First-principles data

formula  symmetry  system  theory  remark  ΔEf [eV]
cubic Ta4LaO12  Im-3m, no. 229  neutral interstitial H atom, 34-atom supercell, referenced to the pure elements  GGA-PBEsol  -  2.36
InGaN2  Amm2  neutral Ga vacancy (site 2 of 2), 32-atom cell, from the pure elements  LDA  doubtful: it includes the strain energy of another functional's geometry  7.69
monoclinic MoMgF5  C2/c, no. 15  neutral F-site vacancy (site 1 of 3), 28-atom supercell, referenced to the pure elements  r²SCAN  not the ground state; doubtful: the run may have ended in a false, metastable or unconverged electronic or spin state  5.65
tetragonal Sn3AlIr4La2  P-4m2, no. 115  neutral antisite Al on the Ir sublattice (site 3 of 3), 30-atom supercell, referenced to the pure elements  HSE  doubtful: it includes the strain energy of another functional's geometry  0.64
orthorhombic NbYN2  Pnma, no. 62  neutral N-site vacancy (next to 2 Nb), 32-atom supercell, referenced to the pure elements  HSE  doubtful: it includes the strain energy of another functional's geometry  3.08
monoclinic Ta2Hf3S2Se8  Cm, no. 8  neutral Hf-site vacancy (site 3 of 3), 30-atom supercell, referenced to the pure elements  r2SCAN+rVV10  doubtful: it includes the strain energy of another functional's geometry  5.59
cubic SnIrMnTi  F-43m, no. 216  neutral antisite Ir on the Sn sublattice, 32-atom supercell, referenced to the pure elements  LAK  doubtful: it includes the strain energy of another functional's geometry  -0.76
triclinic Zn3CdMg4O8  P1, no. 1  neutral Mg-site vacancy (site 1 of 4), 32-atom supercell, referenced to the pure elements  SevenNet-0 (machine-learned potential)  -  7.73
trigonal MoNbTa4C3  P3m1, no. 156  neutral Ta-site vacancy (site 1 of 4), 36-atom supercell, referenced to the pure elements  OFR2  doubtful: it includes the strain energy of another functional's geometry  4.98
hexagonal ZnCo3  P-6m2, no. 187  neutral Zn-site vacancy, Zn-rich limit, 36-atom supercell  r²SCAN  doubtful  1.19
tetragonal IrTi2  I4/mmm, no. 139  neutral antisite Ir on the Ti sublattice, Ir-rich limit, 27-atom supercell  LDA  doubtful: it includes the strain energy of another functional's geometry  -0.40
monoclinic Ge7Si5  Pm, no. 6  neutral antisite Si on the Ge sublattice (site 7 of 7), Si-rich limit, 24-atom supercell  GGA-PBEsol  -  0.01
orthorhombic GaBNP  Pmc21, no. 26  neutral P-site vacancy, 32-atom supercell, referenced to the pure elements  HSE  doubtful: it includes the strain energy of another functional's geometry  3.44
orthorhombic Ga5NAs4  Imm2, no. 44  neutral antisite As on the Ga sublattice (next to 4 As), 30-atom supercell, referenced to the pure elements  PET-OMat-S (machine-learned potential)  -  1.74
TiPt9Pd2  P4/mmm  neutral Pd vacancy, 24-atom cell, from the pure elements  r2SCAN+SOC  doubtful: it includes the strain energy of another functional's geometry  0.85
Cr2TiO4  Fddd  neutral O interstitial, 28-atom cell, from the pure elements  GGA-PBEsol  -  -2.77
orthorhombic ZnMg3O4  Imm2, no. 44  neutral interstitial Cu atom, 32-atom supercell, referenced to the pure elements  vdW-DF2  doubtful: it includes the strain energy of another functional's geometry  6.08
TiHf2S4Se2  -  neutral S-site vacancy (next to 3 Hf) in a sheet, 27-atom supercell, referenced to the pure elements  TPSS  doubtful: it includes the strain energy of another functional's geometry  2.88
trigonal TiNb3C2Ge2  P3m1, no. 156  neutral antisite Ti on the Nb sublattice (site 2 of 3), 32-atom supercell, referenced to the pure elements  GGA-PBEsol  -  -0.58
tetragonal Ga4ZnMg5  P4/mmm, no. 123  neutral Zn-site vacancy, 40-atom supercell, referenced to the pure elements  HSE  doubtful: it includes the strain energy of another functional's geometry  0.19
MgYAu4Al2  R-3m  neutral Au vacancy (14-fold site), 32-atom cell, from the pure elements  PET-MAD-S 1.6 (machine-learned potential)  -  0.97
Mg2Zn2STe3  Pm  neutral Zn vacancy (site 2 of 2), 32-atom cell, from the pure elements  PET-OMat-S (machine-learned potential)  -  2.47
hexagonal Rh3V  P63/mmc, no. 194  neutral Rh-site vacancy, V-rich limit, 24-atom supercell  HSE  doubtful: it includes the strain energy of another functional's geometry  2.25
tetragonal ZnPd6Mo  P4/mmm, no. 123  neutral antisite Mo on the Zn sublattice, 32-atom supercell, referenced to the pure elements  HSE  doubtful: it includes the strain energy of another functional's geometry  3.06